Calculated properties

According to r2SCAN+rVV10, ditungsten nitride (P6_3/mmc) has a net moment of 0.00 μB per atom. At the r²SCAN level, Bi2Ta6O19 (P63/mcm) shows a net moment of 0.00 μB per atom. At the r²SCAN level, yttrium manganese zirconium oxide (Y17MnZr6O36) (P1) (remark: the magnetic order is undecided) shows a net moment of 0.10 μB per atom. At the r²SCAN level, intermetallic Ag8Zn2Ga (C2/m) shows a net moment of 0.00 μB per atom. At the r²SCAN level, Bi2InNbO7 (Imma) shows a net moment of 0.00 μB per atom. According to r²SCAN, strontium calcium vanadium oxide (Sr11CaV24O72) (Pm) has a net moment of 0.00 μB per atom. At the r²SCAN level, lutetium niobium carbide (LuNbC2) (R-3m) shows a net moment of 0.00 μB per atom. According to r²SCAN, aluminum ruthenium oxide (AlRuO4) (P2_1/c) has a net moment of 0.00 μB per atom. At the HSE level, Nd3WO6(BO3) (P6_3) (remark: 4f moments left out) shows a net moment of 0.00 μB per atom. At the r2SCAN+U level, calcium yttrium chromium fluoride (Ca8YCr7F40) (P-1) (remark: the magnetic order is undecided) shows a net moment of 0.05 μB per atom. According to r²SCAN, diniobium carbide (P-3m1) has a net moment of 0.00 μB per atom. At the r²SCAN level, praseodymium orthotantalate (P2_1/c) (remark: 4f moments left out) shows a net moment of 0.00 μB per atom.